Computed values

Compound  Symmetry  Theory  Remark  Mixing enthalpy with respect to Pm-3m Ru3HgC and Pm-3m Ru3HgB [meV/atom]
Ru9Hg3BC2  P-3m1, #164  AM05  doubtful: it includes the strain energy of another functional's geometry  1.368